rev-vdW-DF2 run on TaCl5/(2×2)-O/Ru(0001) with a quarter monolayer of hcp-site O, molecular adsorbate, areal density 0.99 nm⁻² finished: d_min(Ta_ads-O_surf) = 2.02 angstrom